Simulation summary

tetragonal CuPdTi2 in P4/mmm by GGA-PBEsol -> atomic volume 14.6 Å³/atom
tetragonal WHf2Sb in P4/mmm by r²SCAN -> ρ(300 K) 33.6 uOhm cm